| crystal | symmetry | method | intensity reflection coefficient at 450 nm [%] | intensity reflection coefficient at 550 nm [%] | intensity reflection coefficient at 633 nm [%] | intensity reflection coefficient at 650 nm [%] |
|---|---|---|---|---|---|---|
| Ba6AsSe2Cl3 | C2/m | r2SCAN+rVV10 | 13 | 12 | 5 | 4 |
| Y3Au4Si4 | Immm | r²SCAN | 50 | 51 | 49 | 49 |